Simulation summary

Crystal & Symmetry & Theory & Result \\
\hline
CuHfF$_{6}$ & C2/m, no. 12 & r2SCAN meta-GGA & magnitude of the Cu spin magnetic moment with spin-orbit coupling 0.81 μB \\
Cs$_{2}$MgPu$_{2}$Se$_{6}$ & C2/m, no. 12 & r2SCAN+rVV10 & magnitude of the Pu spin magnetic moment with spin-orbit coupling 3.97 μB; total spin moment M$_{spin}$ with spin–orbit coupling (SOC) 7.75 μB per formula unit \\
Na$_{3}$Tl$_{3}$CoBr$_{8}$ & R-3m, no. 166 & r2SCAN+U+rVV10 & magnitude of the Co spin magnetic moment with spin-orbit coupling 2.70 μB \\
Sc$_{4}$CoNi$_{2}$Pt & R-3m, no. 166 & r2SCAN meta-GGA & magnitude of the Co spin magnetic moment with spin-orbit coupling 1.43 μB; magnitude of the Ni spin magnetic moment with spin-orbit coupling 0.50 μB \\
RbPu$_{2}$F$_{8}$ & C2/m, no. 12 & r2SCAN meta-GGA & magnitude of the Pu spin magnetic moment with spin-orbit coupling 3.86 μB; total spin moment M$_{spin}$ with spin–orbit coupling (SOC) 8.68 μB per formula unit \\
RhAu$_{5}$ & Amm2, no. 38 & r2SCAN meta-GGA & magnitude of the Rh spin magnetic moment with spin-orbit coupling 0.83 μB \\
CrSbO$_{4}$ & P2$_{1}$/c, no. 14 & r2SCAN+U & magnitude of the Cr spin magnetic moment with spin-orbit coupling 2.43 μB \\
RbKReF$_{6}$ & P-31c, no. 163 & r2SCAN meta-GGA & magnitude of the Re spin magnetic moment with spin-orbit coupling 1.45 μB; total spin moment M$_{spin}$ with spin–orbit coupling (SOC) 2.94 μB per formula unit \\